First-principles data

RPBE-D3//r²SCAN+rVV10 gives MeCHO adsorbed on amorphous Al2O3 with 7.2 OH per nm² (coverage 0.90 per nm², reacted: 1 of its C on 1 O, its O on 2 Al, H2O came loose from the slab, and in the surface 2 Al-O and 1 O-H bonds opened and 1 O-H bond formed) (remark: not checked against measurements; one small patch, and a learned potential made the glass; the surface is metastable, as it has a lower form; other products may be lower) a reactive adsorption energy from the gas (negative if exothermic) of -0.90 eV.